Simulation summary

compound & symmetry & functional & net moment [μB per atom] \\
\hline
CuBr & P63/mmc & r²SCAN+D4 & 0.0 \\
hexagonal AuPt$_{2}$Ba$_{3}$As$_{3}$ & P-62m, No. 189 & r2SCAN meta-GGA & 0.0 \\
NaMn2F6 & Pmn21 & r2SCAN meta-GGA & 1.0 \\
orthorhombic Be$_{2}$ZnN$_{2}$ & Immm, No. 71 & BEEF-vdW & 0.0 \\
tetragonal CoMnLaGe$_{2}$ & P4/nmm, No. 129 & r2SCAN meta-GGA & 0.0 \\
orthorhombic HgAg$_{2}$S$_{2}$ & Pnnm, No. 58 & r²SCAN+D4 & 0.0 \\
monoclinic Al$_{2}$AgCl$_{7}$ & P2/c, No. 13 & r²SCAN+rVV10 & 0.0 \\
cubic Li2MnSn & #216 & r2SCAN meta-GGA & 0.0 \\
orthorhombic VUN$_{2}$ & Pnma, No. 62 & GGA-PBE & 0.2 \\
rhombohedral ReLi$_{2}$I$_{6}$ & R32, No. 155 & r²SCAN+rVV10 & 0.0 \\
Ti6Pd2Cd & I4/mmm & r2SCAN meta-GGA & 0.0 \\
L12 ScIr3 & Pm-3m & r2SCAN meta-GGA & 0.0 \\